Simulation summary

Q: What does r2SCAN+rVV10 give for the removal of one surface atom as SiCl(g) on initially bare Si0.5Ge0.5(100), with buckled dimers (p(2×2)), after adsorbing 0.8 HCl per nm² (1.23 nm² surface cell) (remark: not checked against measurements; an upper bound; one random arrangement of the alloy)?
A: The removal energy (at the easiest site found, with any ligands taken from the surface) is 5.66 eV.

Q: What does PBEsol give for layered hexagonal phase of AlN containing magnesium at 12.5% and molybdenum at 4.17% of the cation sites, constrained to stay flat (stress-free, Al40Mg6Mo2N48 SQS supercell, one configuration) (remark: not checked against measurements)?
A: The energy relative to the wurtzite phase is 99.8 meV per formula unit.

Task: estimate the rev-vdW-DF2 result for butanal adsorbed on TiN(111), with a full layer of O in the places of the next N, and H on one O in three (coverage 1.08 per nm², intact) (remark: not checked against measurements; an idealized termination; at best metastable, as a reacted form is lower in r2SCAN+rVV10).
Answer: adsorption energy (negative if bound) -0.71 eV

Q: What does HSE06-D3(BJ)//r2SCAN+rVV10 give for the reaction ZnCl2(NH3)* + NH3(g) → ZnCl2(NH3)2* at a top Zn atom (originally bonded to 3 O) on bare wz-ZnO(10-10) (1.34 nm² surface cell) (remark: not checked against measurements; a state may be metastable)?
A: The reaction energy of the ligand's uptake is -1.25 eV.

Task: estimate the r2SCAN+rVV10 result for layered hexagonal (held flat) GaN with Y on 16.7% of the cation sites (stress-free, one quasi-random Ga40Y8N48 cell).
Answer: mean Bader charge of Ga 1.66 e, mean Bader charge of Y 2.00 e and mean Bader charge of N -1.72 e

Q: What does DD-RSH-CAM give for interstitial Cu in FeSi-type RuSi (P213) (remark: an unsure finite-size correction; a lower state may be missing; spin-orbit coupling matters here, and is left out; less sure for a partly filled d or f shell; this method missed its lab check)?
A: The transition level above valence band (+1/0) is 0.25 eV and the transition level below conduction band (+1/0) is 0.21 eV.

Q: What does r²SCAN give for an O atom (bonded to 1 In and 2 Ga; 2.97 Å from the defect) at an O vacancy (charge +2; the missing O was bonded to 1 In, 1 Ga and 1 Zn; nearest metals Ga at 2.1 Å, Zn at 2.1 Å, In at 2.5 Å, Ga at 3.0 Å and Zn at 3.4 Å) in amorphous InGaZnO4 (remark: such values missed their lab check; a learned potential made the glass)?
A: The quadrupole coupling C_Q of ¹⁷O is 5.44 MHz and the field-gradient asymmetry η is 0.58.

Q: What does optB88-vdW//rev-vdW-DF2 give for Sc4C3 (I-43d) (remark: not checked against measurements)?
A: The harmonic free energy of formation at 200 °C is -0.657 eV/atom, the harmonic free energy of formation at 300 °C is -0.655 eV/atom and the harmonic free energy of formation at 400 °C is -0.654 eV/atom.